Simulation summary

At the LDA level, a neutral Te self-interstitial (Teᵢ) in trigonal Mo₂SSe₂Te in No. 156 (24-atom cell, from the pure elements) (remark: doubtful: it includes the strain energy of another functional's geometry) shows a formation enthalpy of 3.05 eV.

At the GGA-PBE level, a neutral Pd-on-P antisite (Pd_{P}) in tetragonal InPPd₅ in No. 123 (28-atom cell, from the pure elements) shows a formation enthalpy of 3.90 eV.

According to GGA-PBE, a neutral vacant Zr site (Va_{Zr}) in MgCu2-type W₂Zr (24-atom cell, W-rich) has a formation enthalpy of 5.84 eV.

At the GGA-PBE level, a neutral vacant N site (Va_{N}) (site 1 of 2) in orthorhombic CN₃Zr₄ in No. 47 (32-atom cell, from the pure elements) shows a formation enthalpy of 2.92 eV.

According to PET-MAD-S 1.6 (machine-learned potential), a neutral vacant S site (Va_{S}) (site 5 of 8) in trigonal Mo₂NbS₈W in No. 156 (36-atom cell, from the pure elements) (remark: doubtful: it includes the strain energy of another functional's geometry) has a formation enthalpy of 2.83 eV.

At the GGA-PBEsol level, a neutral vacant Nb site (Va_{Nb}) in tetragonal ordered Ta₀.₅Nb₀.₅Al₃ in No. 123 (32-atom cell, from the pure elements) (remark: doubtful: it includes the strain energy of another functional's geometry) shows a formation enthalpy of 2.68 eV.

According to MEAM (force field), a neutral Y self-interstitial (Yᵢ) in hcp yttrium in No. 194 (36-atom cell, from the pure elements) has a formation enthalpy of 3.47 eV.

At the LAK level, a neutral vacant As site (Va_{As}) in rhombohedral AsGaIn₃P₃ in No. 160 (32-atom cell, from the pure elements) (remark: doubtful: it includes the strain energy of another functional's geometry) shows a formation enthalpy of 2.22 eV.

According to rVV10, a neutral Ge-on-Sb antisite (Ge_{Sb}) (site 1 of 2) in trigonal GST-147 (36-atom cell, from the pure elements) has a formation enthalpy of 0.31 eV.

At the GGA-PBEsol level, a neutral Al-on-In antisite in Zr4InAlN2 in P-6m2 (under -2% of biaxial strain in the (0001) plane, 32-atom cell, from the pure elements) shows a formation enthalpy of 0.04 eV.

According to SevenNet-0 (machine-learned potential), a neutral Si-on-N antisite (Si_{N}) (next to 3 Si) in tetragonal ordered Ge₀.₅Si₂.₅N₄ in No. 82 (28-atom cell, from the pure elements) has a formation enthalpy of 6.71 eV.

According to r²SCAN, a neutral vacant S site (Va_{S}) (next to 2 Mo and 1 Nb) in a sheet of MoNbReS₆ (27-atom cell, from the pure elements) has a formation enthalpy of 2.94 eV.